Simulation summary

Calculations on O6 Pb2 Sn1 Ti1 in #123 with DFT (PBE) yield a volume of 13.4 Å3/atom.
Calculations on Cs1 F5 Rb1 V1 in #63 with DFT (r2SCAN) yield a magnetic moment per atom of 0.25 μB/atom.